With LDA, we obtain for the (110) surface of Nb2Cr2CN in P4mm (4.3 Å film) (remark: doubtful) a WF of 4.3 eV.
With r²SCAN, we obtain for a hexagonal tantalum disilicide(0001) slab (4.4 Å thick) a WF of 4.3 eV. Experiment gives TaSi2 (P6222) a work function of 4.71 eV (298 K).
With r²SCAN, we obtain for an orthorhombic PdNiGeSi(010) slab in Pmn21 (17.2 Å thick) a WF of 4.9 eV.
Calculations on a rhombohedral Y2Ni2SiTe(11-20) slab in R3m (6.4 Å thick) with PBE yield a WF of 3.4 eV.
With PBEsol, we obtain for a rhombohedral Sc2CO(10-10) slab in R-3m (5.6 Å thick) a WF of 3.7 eV.
With PBE, we obtain for a L12 MnNi3(111) slab in Pm-3m (6.1 Å thick) a WF of 4.7 eV.
With PBEsol, we obtain for a (100) thin film of MnCoF4 (thickness ≈ 10 Å, indexed as {110} in the underlying tetragonal cell, Br substituted for the outermost F) a WF of 5.3 eV.
With PBE, we obtain for a monoclinic Ni3In2Bi2(001) slab in C2/m (15.6 Å thick) a WF of 4.2 eV.
Calculations on the (001) facet of monoclinic bismuth antimonide (BiSb) in P2/c (12.8 Å thick) with PBEsol (remark: doubtful) yield a WF of 4.2 eV.
With r²SCAN, we obtain for an orthorhombic MoNi3(100) slab in Pmmn (6.3 Å thick) a WF of 5.0 eV.
Calculations on an orthorhombic FeCoNi(010) slab in Imm2 (7.0 Å thick) with PBEsol yield a WF of 4.8 eV.
Calculations on an orthorhombic ordered W0.5Mo0.5Si2(010) slab in Cmmm (11.7 Å thick) with PBEsol yield a WF of 4.5 eV.
With r²SCAN, we obtain for the (11-20) surface of CuAl in R-3m (5.5 Å film) a WF of 4.1 eV.
With LDA, we obtain for an atomically thin sheet of ZrTiTe2Se2 a WF of 5.3 eV.
With PBE, we obtain for a (110) thin film of NiPt (thickness ≈ 12 Å, indexed as {100} in the underlying cubic cell) a WF of 5.3 eV.
Calculations on the (010) surface of RhCoPt2 in C2/m (6.7 Å film) with PBEsol yield a WF of 4.9 eV.
With PW91, we obtain for the (010) surface of V3Ga in Cmmm (4.2 Å film) a WF of 4.2 eV.
Calculations on a hexagonal MoAl5(10-10) slab in P6322 (4.2 Å thick) with PBEsol yield a WF of 4.5 eV.
Calculations on the (110) surface of TaNbC2 in P4/mmm (8.9 Å film) with PBEsol yield a WF of 3.6 eV.
With PBE, we obtain for a fct CoPt(110) slab (7.5 Å thick) a WF of 4.9 eV.
Calculations on a tetragonal WNi(110) slab in P4/mmm (7.5 Å thick) with PBE yield a WF of 4.4 eV.
With PBE, we obtain for a rock-salt scandium monosulphide(001) slab in Fm-3m (7.7 Å thick) a WF of 2.8 eV.
Calculations on a tetragonal LiGe(001) slab in I41/amd (11.4 Å thick) with PBEsol yield a WF of 3.4 eV.
With PBEsol, we obtain for the (0001) facet of rhombohedral elemental magnesium (Mg) in R-3m (20.8 Å thick) a WF of 3.7 eV. In experiments on Mg (hcp, P63/mmc), the work function is 3.86 eV ((0001) face).
With revPBE, we obtain for the (110) surface of TiCo2Al2 in I4mm (4.0 Å film) a WF of 4.0 eV.
With PBEsol, we obtain for the (100) facet of white tin (elemental tin) (8.7 Å thick) a WF of 4.2 eV. Measurements on it find a work function of 4.4 eV ((100) face).
With r²SCAN, we obtain for a hexagonal Fe3Sn(0001) slab in P63/mmc (6.4 Å thick) a WF of 4.6 eV.
Calculations on a MnP-type iron(III) phosphide(100) slab (10.2 Å thick) with AM05 (remark: not the ground state) yield a WF of 4.8 eV.
With PBEsol, we obtain for an orthorhombic TaNbAsP(010) slab in Imm2 (8.5 Å thick) a WF of 4.7 eV.
Calculations on a tetragonal KZnBi(100) slab in P4/nmm (9.4 Å thick) with PBEsol yield a WF of 3.1 eV.
Calculations on an orthorhombic Ta2WCN2(010) slab in Amm2 (13.8 Å thick) with PBEsol yield a WF of 4.5 eV.
With PBEsol, we obtain for the (11-20) surface of BaPtZnGa in R3m (4.4 Å film) a WF of 2.7 eV.